DFT results

Within HSE, H_i in a-InGaSnZnO (In:Ga:Sn:Zn = 2:1:1:2) (Δμ = 0 relative to ½H2, EF = CBM, sample 1 with 145 atoms) (remark: a learned potential made the glass; not checked against measurements) is found to have a defect formation energy at the lowest-energy site, q = +1 of -1.14 eV, a formation energy at the most stable site in charge state -1 (hydride only at charge -1) of 1.29 eV and an E_form at the most stable site (OH beside 2 trapped e⁻, q = -1) of 0.62 eV. Within HSE06 (relaxed in HSE06), H interstitial in amorphous In-Ti-O (In:Ti = 5:1) (Δμ = 0 relative to ½H2, EF = CBM, sample 6 with 155 atoms) (remark: a learned potential made the glass; not checked against measurements) is found to have a defect formation energy at the lowest-energy site, q = +1 of -1.17 eV and a formation energy at the most stable site in charge state -1 (hydride only at charge -1) of 0.75 eV. Within HISS, H interstitial in amorphous Ga-Zn-O (Ga:Zn = 1:2) (Δμ = 0 relative to ½H2, EF = CBM, sample 2 with 156 atoms) (remark: a learned potential made the glass; not checked against measurements; includes a lasting rearrangement of the glass) is found to have an E_form at the most stable site (OH beside 2 trapped e⁻, q = -1) of -0.02 eV. Within HSE, interstitial H in a non-crystalline In-Ga-Zn mixed oxide (In:Ga:Zn = 10:1:1 by moles of metal) (Δμ = 0 relative to ½H2, EF = CBM, sample 7 with 177 atoms) (remark: a learned potential made the glass; not checked against measurements) is found to have a defect formation energy at the lowest-energy site, q = +1 of -1.59 eV. Within r²SCAN, H interstitial in amorphous In-Si-O (In:Si = 14:1) (Δμ = 0 relative to ½H2, EF = CBM, sample 6 with 152 atoms) (remark: a learned potential made the glass; not checked against measurements) is found to have a defect formation energy at the lowest-energy site, q = +1 of -1.72 eV and a formation energy at the most stable site in charge state -1 (hydride only at charge -1) of 1.46 eV. Within HSE, interstitial H in a non-crystalline In-Hf-Zn mixed oxide (In:Hf:Zn = 3:1:2 by moles of metal) (Δμ = 0 relative to ½H2, EF = CBM, sample 3 with 145 atoms) (remark: a learned potential made the glass; not checked against measurements; includes a lasting rearrangement of the glass) is found to have an E_form at the most stable site (OH beside 2 trapped e⁻, q = -1) of -0.24 eV. interstitial H in a non-crystalline In-Ga-Zn mixed oxide (In:Ga:Zn = 5:1:6 by moles of metal) (Δμ = 0 relative to ½H2, EF = CBM, sample 2 with 162 atoms) was studied in DD-PBE0 (remark: a learned potential made the glass; not checked against measurements; includes a lasting rearrangement of the glass), where its E_form at the most stable site (OH beside 2 trapped e⁻, q = -1) equals -0.41 eV. Within HSE06 (relaxed in HSE06), interstitial H in amorphous In2O3 (in cells of 150 atoms) (Δμ = 0 relative to ½H2, EF = CBM, sample 2 with 150 atoms) (remark: a learned potential made the glass; not checked against measurements) is found to have a defect formation energy at the lowest-energy site, q = +1 of -1.81 eV, a formation energy at the most stable site in charge state -1 (hydride only at charge -1) of 1.12 eV and an E_form at the most stable site (OH beside 2 trapped e⁻, q = -1) of 0.88 eV. Within HISS, H interstitial in amorphous In-Si-O (In:Si = 5:1) (mean over samples, Fermi level at the conduction band minimum, against ½H2) (remark: a learned potential made the glass; not checked against measurements) is found to have a defect formation energy at the lowest-energy site, q = +1 of -1.06 eV and a formation energy at the most stable site in charge state -1 (hydride only at charge -1) of 0.27 eV. interstitial H in amorphous In-Ga-Mg oxide (In:Ga:Mg = 1:1:1) (154-atom sample no. 3, Fermi level at the conduction band minimum, against ½H2) was studied in DD-PBE0 (remark: a learned potential made the glass; not checked against measurements; includes a lasting rearrangement of the glass), where its E_form at the most stable site (OH beside 2 trapped e⁻, q = -1) equals -0.55 eV. Within DD-PBE0, interstitial H in a non-crystalline In-Ga-Zn mixed oxide (In:Ga:Zn = 1:1:4 by moles of metal) (Δμ = 0 relative to ½H2, EF = CBM, sample 5 with 156 atoms) (remark: a learned potential made the glass; not checked against measurements) is found to have a formation energy at the most stable site in charge state -1 (hydride only at charge -1) of 0.19 eV. H interstitial in amorphous In-Sn-O (In:Sn = 5:1) (Δμ = 0 relative to ½H2, EF = CBM, sample 3 with 155 atoms) was studied in HSE06 (relaxed in HSE06) (remark: a learned potential made the glass; not checked against measurements), where its defect formation energy at the lowest-energy site, q = +1 equals -1.69 eV and its formation energy at the most stable site in charge state -1 (hydride only at charge -1) equals 0.99 eV.